DFT results

compound  system  method  remark  result
Sn2/Ag(111)  most favorable lying-down configuration  r2SCAN+rVV10  -  shortest Sn-Sn distance within the cluster 2.87 Å; shortest distance to a surface Ag atom 2.80 Å; net Bader charge on the cluster 0.39 e; net Hirshfeld spin moment on the cluster 0.0 μB; adhesion energy against the free cluster frozen in this shape (positive if bound) 4.16 eV
Sn_4 cluster supported on a MoTe2 monolayer  most stable isomer not lying flat on the surface  r2SCAN+rVV10  -  shortest Sn-Sn distance within the cluster 2.83 Å; shortest distance to a surface Te atom 3.13 Å; net Bader charge on the cluster 0.17 e; net Hirshfeld spin moment on the cluster 1.4 μB; adhesion energy against the free cluster frozen in this shape (positive if bound) 1.26 eV
cluster of 6 tin atoms on the bare (001) face of C54 TiSi2  most stable isomer not lying flat on the surface  r2SCAN+rVV10  the thin slab distorts; the surface is metastable, as it has a lower form  shortest Sn-Sn distance within the cluster 2.95 Å; shortest distance to a surface Si atom 2.65 Å; net Bader charge on the cluster -0.32 e; net Hirshfeld spin moment on the cluster 0.0 μB; adhesion energy against the free cluster frozen in this shape (positive if bound) 9.88 eV
supported Sn_2 cluster on bare GaAs(110)  most stable isomer not lying flat on the surface  r2SCAN+rVV10  -  shortest Sn-Sn distance within the cluster 2.75 Å; shortest distance to a surface Ga atom 2.75 Å; net Bader charge on the cluster 0.24 e; net Hirshfeld spin moment on the cluster 1.7 μB; adhesion energy against the free cluster frozen in this shape (positive if bound) 1.81 eV
supported Sn_6 cluster on bare TiC(100)  most favorable lying-down configuration  r2SCAN+rVV10  -  shortest Sn-Sn distance within the cluster 2.93 Å; shortest distance to a surface C atom 2.22 Å; net Bader charge on the cluster 1.19 e; net Hirshfeld spin moment on the cluster 0.0 μB; adhesion energy against the free cluster frozen in this shape (positive if bound) 12.30 eV